First-principles data

Ca19CrS20 [P21] was studied in r2SCAN (remark: the magnetic order is undecided), where its largest atomic moment equals 3.59 μB and its magnetisation equals 0.05 T.
Within PBE, LaCoCu [P-6m2] is found to have a largest atomic moment of 0.88 μB, a magnetisation of 0.00 T, a size of the spin polarisation at Fermi level of 0.0 % and a lead of parallel spins over the best other order of -1 meV per magnetic atom.
Within r2SCAN, ThCr2Si2-type CeIr2Si2 is found to have a largest atomic moment of 0.74 μB, a magnetisation of 0.00 T, a size of the spin polarisation at Fermi level of 0.0 % and a lead of parallel spins over the best other order of -11 meV per magnetic atom.
CaCr4Al8 [I4/mmm] was studied in r2SCAN, where its largest atomic moment equals 3.01 μB, its magnetisation equals 0.00 T, its size of the spin polarisation at Fermi level equals 0.0 % and its lead of parallel spins over the best other order equals -419 meV per magnetic atom.